{"compound": "Ba2ZnTe2F2", "space_group": "P-4m2", "system": "under +3.38% shear between [001] and [100]", "method": "SevenNet-0 (machine-learned potential)", "strain energy per atom [meV per atom]": 1.946, "shear component of the stress tensor [GPa]": 0.669}
{"compound": "cadmium selenide", "space_group": "P4_2/mnm", "system": "under +1.2% shear between [110] and [001]", "method": "MACE-MPA-0 (machine-learned potential)", "strain energy per atom [meV per atom]": 0.156, "shear component of the stress tensor [GPa]": 0.131}
{"compound": "Na2LaBiTeS3", "space_group": "Pm", "system": "uniaxially strained by +0.5% along [001]", "method": "MACE-MPA-0+D3(BJ) (machine-learned potential)", "strain energy per atom [meV per atom]": 0.112, "σ_uniaxial (tensile > 0) [GPa]": 0.273}
{"compound": "Ti2Se3", "space_group": "R-3c", "system": "-0.5% biaxial strain in the (0001) plane", "method": "MACE-MPA-0 (machine-learned potential)", "strain energy per atom [meV per atom]": 0.359, "average of the two in-plane principal stresses (tension taken as positive) [GPa]": -0.554}
{"compound": "yttrium oxytelluride", "space_group": "I4/mmm", "system": "uniaxially strained by +1.6% along [100]", "method": "DFT-PBEsol", "strain energy per atom [meV per atom]": 2.498, "σ_uniaxial (tensile > 0) [GPa]": 2.747}
{"compound": "ScInN2", "space_group": "R3m", "system": "ε_biax = -0.5% in the (0001) plane", "method": "DFT-PBEsol", "strain energy per atom [meV per atom]": 0.701, "average of the two in-plane principal stresses (tension taken as positive) [GPa]": -1.376}
{"compound": "lithium tetraiodoaluminate", "space_group": "I-4", "system": "(100) in-plane biaxial strain of -1.5%, no out-of-plane cell relaxation", "method": "DFT-r2SCAN", "strain energy per atom [meV per atom]": 1.075, "average of the two in-plane principal stresses (tension taken as positive) [GPa]": -0.294}
{"compound": "xenotime-type gadolinium arsenate", "system": "under +1.12% shear between [110] and [001]", "method": "PET-OMat-S (machine-learned potential)", "strain energy per atom [meV per atom]": 0.288, "shear component of the stress tensor [GPa]": 0.581}